{"formula": "CoIr", "sg": "P-3m1", "case": "(0001) surface", "xc": "DFT-r2SCAN", "work function [eV]": 5.3}
{"formula": "Li₂Ag₄Ca₃Mg₃F₁₈", "sg": "P4/mbm, #127", "xc": "r2SCAN+rVV10", "formation energy [eV per atom]": -3.2}
{"formula": "Li₂MgGa₄Te₈", "sg": "P1, #1", "xc": "DFT-r2SCAN", "formation energy [eV per atom]": -0.7}
{"formula": "Ba₆Ge₁₄Si₉TeO₅₄", "sg": "P3, #143", "xc": "DFT-r2SCAN", "volume [Å³ per atom]": 14}
{"formula": "BaHf₆N₉", "sg": "R3̄, #148", "xc": "DFT-r2SCAN", "shear modulus [GPa]": 56, "Young's modulus [GPa]": 144}
{"formula": "Ba₅V₃O₁₃", "sg": "P3̄, #147", "xc": "r2SCAN+U", "density [g/cm³]": 4.73}
{"formula": "CsSc₄SiO₂Te₂", "sg": "P4/mmm, #123", "xc": "DFT-r2SCAN", "formation energy [eV per atom]": -2.0}
{"formula": "Cu₂ZrSiS₅", "sg": "C2, #5", "xc": "DFT-HSE06", "calculated band gap [eV]": 1.7}